With HSE, we obtain for a (V_O + 2H) defect near the interface of Al2O3 with the GaN(0001) substrate (Al2O3/GaN interface #1 (Ga-polar, (0001)), 0.8 Å on the amorphous Al2O3 side) (remark: one site in one model; a metastable level; this method missed its lab check) an Et − Ev (+1/0), GaN of 0.63 eV.
With r²SCAN, we obtain for Mg_Ga near the interface of the Si3N4-capped polar faces of GaN (at a depth of 0.9 Å in GaN, measured from interface 1 between its Ga face (0001) and Si3N4) (remark: one site in one model; the same calculation in HSE06 missed its lab check) an Et − Ev (0/-1), GaN of 0.56 eV.
With TASK, we obtain for a Ga vacancy with added 2 H near the interface of pseudomorphic Al0.25Ga0.75N on GaN(0001) (4.2 Å into the Al0.25Ga0.75N from interface 1, the Ga face, (0001), of GaN against Al0.25Ga0.75N) (remark: one site in one model; the same calculation in HSE06 missed its lab check) an Et − Ev (0/-1), GaN of 0.67 eV.
Calculations on a Ga vacancy with added H near the interface of SiO2 on the polar faces of GaN (at a depth of 3.3 Å in GaN, measured from interface 1 between its Ga face (0001) and SiO2) with HSE (remark: one site in one model; a metastable level; a broken-symmetry spin state; this method missed its lab check) yield an Et − Ev (+1/0), GaN of 0.45 eV.
Calculations on vacant O site near the boundary between HfO2 and GaN(0001) (interface 2, GaN (000-1) (N face)/amorphous HfO2, d = 1.5 Å into the HfO2, site bonded to 3 Hf atoms) with HSE (remark: one site in one model; the glass itself may hold the carrier; a nearby site is lower; a lower state of another sort isn't counted; the defect moves or rebonds away from this site; a lower structure may be missing; this method missed its lab check) yield an Et − Ev (+2/+1), GaN of 0.29 eV, an E_CBM(GaN) − ε(+2/+1) of 2.92 eV, a Fermi level above the amorphous HfO2 VBM at which charge states +2 and +1 have equal formation energy of 1.05 eV and a CTL (+2/+1) depth below the a-HfO2 CBM of 4.50 eV.
Calculations on interstitial H near the Al2SiO5/GaN(0001) interface (5.1 Å from interface 2 toward the GaN bulk, N-polar GaN(000-1) in contact with Al2SiO5, +1 charge state bonded to 1 N, -1 charge state bonded to 3 Ga) with TASK (remark: one site in one model; the same calculation in HSE06 missed its lab check) yield an Et − Ev (+1/-1), GaN of 2.72 eV.